a free-standing (111) film of 3 cation layers cut from cubic (Fm-3m) HfO2, bare, held to its symmetry / one-shot HSE06 on r2SCAN+rVV10 orbitals and geometries (remark: not checked against measurements) / energy of the uncleaved crystal above the bulk monoclinic phase (space group P21/c): 238.1 meV per cation